Computed values

Q: What does DFT-r2SCAN give for CaCuSi (calcium copper silicide) (P6$_{3}$/mmc)?
A: The net magnetization is 0.037 T and the spin polarization at the Fermi level is -46 %.

Task: estimate the DFT-r2SCAN result for La$_{2}$Mo$_{2}$O$_{9}$ (lanthanum molybdenum oxide) (P1).
Answer: elastic constant C$_{44}$ 23.7 GPa, elastic constant C$_{55}$ 17.0 GPa, elastic constant C$_{66}$ 29.4 GPa, elastic constant C$_{14}$ 0.5 GPa, elastic constant C$_{15}$ -26.2 GPa and elastic constant C$_{16}$ 13.6 GPa